HgCdTe2 in P-4m2, In on Cd's site | DD-RSH-CAM | charge-state transition level (+1/0) referenced to the VBM 0.96 eV | charge-state transition level (+1/0) under the CBM 0.00 eV
AgZnInSe3 in #8, H_i | DFT-HSE06 | charge-state transition level (+1/0) referenced to the VBM 0.94 eV | charge-state transition level (+1/0) under the CBM 0.01 eV
Sr5Mo2N7 in P-1, N vacancy, site 2i at 0.47 0.35 0.42 | DFT-HSE06 (remark: further charges may be stable) | charge-state transition level (+1/0) referenced to the VBM 1.73 eV | charge-state transition level (+1/0) under the CBM 0.36 eV
Ba2BiInS5 in #36, Bi_In | r2SCAN+rVV10 with HSE06 band edges (remark: further charges may be stable) | charge-state transition level (+1/0) referenced to the VBM 0.31 eV | charge-state transition level (+1/0) under the CBM 1.96 eV